First-principles data

Al3Sc (Pm-3m), randomly distributed substitutional Ag on Al sites, concentration 4% on the aluminum sublattice, 2.9 per 100 sites overall
functional: DFT (PBEsol)
shortest distance from Ag to the nearest Ag: 2.92 Å
shortest distance from Ag to the nearest Sc: 2.91 Å
shortest distance from Ag to the nearest Al: 2.81 Å
shortest distance from Sc to the nearest Sc: 3.98 Å
shortest distance from Sc to the nearest Al: 2.82 Å
shortest distance from Al to the nearest Al: 2.84 Å